Calculated properties

According to SevenNet-l3i5 (machine-learned potential), BaPdSiZn2 (I4mm, #107) (+1.5% [110]/[001] shear strain) has a softest optical mode frequency at q = 0 (negative if unstable) of 63.03 cm-1. According to r²SCAN, MgHg4Se4Te (I-4m2) (+3.6% biaxial strain in the (001) plane, other dimensions held) has a softest optical mode frequency at q = 0 (negative if unstable) of 17.18 cm-1. According to PET-OMat-S (machine-learned potential), GaIrMn (I4mm, #107) (remark: not the ground state) has a softest optical mode frequency at q = 0 (negative if unstable) of 118.8 cm-1. At the HSE level, Pt5Rh (C2/m, #12) shows a softest optical mode frequency at q = 0 (negative if unstable) of 80.54 cm-1. At the PET-OMat-S (machine-learned potential) level, Rh2RuTi3 (P4/mmm, #123) shows a softest optical mode frequency at q = 0 (negative if unstable) of 91.41 cm-1. According to HSEsol, ordered Mg0.5Cd0.5S (P4/mmm, #123) (with the lattice vectors of MgCdSe2) has a softest optical mode frequency at q = 0 (negative if unstable) of 52.66 cm-1. According to GGA-PBEsol, Cs2K3NaH4F2 (C2) has a softest optical mode frequency at q = 0 (negative if unstable) of -53.66 cm-1, an average high-frequency dielectric constant of 2.709 and a zero-frequency electronic refractive index (directional average) of 1.646. At the SevenNet-0 (machine-learned potential) level, CoPt3O6 (Cmmm) (at 2 GPa) (remark: not the ground state) shows a softest optical mode frequency at q = 0 (negative if unstable) of 73.56 cm-1. According to r²SCAN, Al2Cd3InY6 (Immm, #71) has a softest optical mode frequency at q = 0 (negative if unstable) of 36.55 cm-1. At the MACE-MPA-0 (machine-learned potential) level, CdS7Zn6 (R3m, #160) shows a softest optical mode frequency at q = 0 (negative if unstable) of 30.92 cm-1. According to r²SCAN, AlPdTe4 (C2/m, #12) (under biaxial strain of -2.4% in the (001) plane) has a softest optical mode frequency at q = 0 (negative if unstable) of 64.59 cm-1. At the r²SCAN level, ordered Hf0.5Ti0.5Ru (Fm-3m, #225) (+2.4% (001) biaxial strain, out-of-plane dimension fixed) shows a softest optical mode frequency at q = 0 (negative if unstable) of 160.4 cm-1. According to rVV10, S6Te2Zr (C2/m, #12) (under biaxial strain of -1% in the (001) plane) has a softest optical mode frequency at q = 0 (negative if unstable) of 10.17 cm-1. At the r²SCAN level, CdS3Zn2 (P63mc, #186) shows a softest optical mode frequency at q = 0 (negative if unstable) of 30.51 cm-1, an average κL at 300 K of 10.26 W/m·K, a κL perpendicular to c at 300 K of 11.11 W/m·K and an orientation-averaged phonon thermal conductivity at 300 K for isotopically pure material of 10.80 W/m·K. According to HSE, BiCaS3 (C2/m, #12) has a softest optical mode frequency at q = 0 (negative if unstable) of -50.46 cm-1. At the PET-MAD-S 1.6 (machine-learned potential) level, Al2ZnZr3 (P4/mmm, #123) shows a softest optical mode frequency at q = 0 (negative if unstable) of 102.8 cm-1.